Simulation summary

1. copper aluminate spinel: r2SCAN+D3(BJ)-ATM magnetic moment per atom 0.1 μB/atom